* tetragonal SrLaRh2N2 (P-4m2), neutral strontium vacancy, 24-atom cell, from the pure elements: r2SCAN-L (remark: doubtful: it includes the strain energy of another functional's geometry) formation energy 3.76 eV
* hexagonal YPtAs (P6_3/mmc), neutral arsenic self-interstitial, 36-atom cell, from the pure elements: PET-MAD-S 1.6 (machine-learned potential) formation energy 1.37 eV
* cubic TiFeNiAl (F-43m), neutral aluminum vacancy, 32-atom cell, from the pure elements: GGA-PBEsol formation energy 3.68 eV
* tetragonal BaIrNiAs2 (I-4m2), neutral nickel self-interstitial, 25-atom cell, from the pure elements: LDA (remark: doubtful: it includes the strain energy of another functional's geometry) formation energy 0.54 eV
* triclinic In5Al3As6Sb2 (P1), neutral antimony self-interstitial, 32-atom cell, from the pure elements: AM05 (remark: doubtful: it includes the strain energy of another functional's geometry) formation energy 3.02 eV
* monoclinic Pb4Cd2SnTe7 (Cm), neutral tellurium vacancy (site 7 of 7), 42-atom cell, from the pure elements: r2SCAN+rVV10+SOC (remark: doubtful: it includes the strain energy of another functional's geometry) formation energy 2.12 eV
* rhombohedral In5Ga2P6As (R3m), neutral phosphorus self-interstitial, 42-atom cell, from the pure elements: GGA-PBEsol formation energy 2.24 eV
* HfZr2B6 (P-31m), neutral B vacancy, 27-atom cell, from the pure elements: GGA-PBEsol formation energy 3.64 eV
* monoclinic MgCd5Hg2Te8 (Pm), neutral tellurium vacancy (site 1 of 8), 32-atom cell, from the pure elements: HSE06 (remark: doubtful: it includes the strain energy of another functional's geometry) formation energy 0.03 eV
* monoclinic Sr2MgZnBi4 (C2), neutral magnesium vacancy, 32-atom cell, from the pure elements: GGA-PBEsol formation energy 1.18 eV
* monoclinic Pt2SnSb3 (Pm), neutral platinum vacancy (next to 5 Sb and 1 Sn), 24-atom cell, from the pure elements: r²SCAN formation energy 3.30 eV
* orthorhombic Sr3LaTaAl3O12 (Amm2), neutral aluminum vacancy (site 2 of 2), 40-atom cell, from the pure elements: HSE06 (remark: doubtful: it includes the strain energy of another functional's geometry) formation energy 15.68 eV